Task: estimate the DFT (PBE) result for a Ge-on-Al substitution (3-fold site) in Al$_2$CS in R3m, #160 (25% Ge).
Answer: calculated gap between filled and empty levels 0.000 eV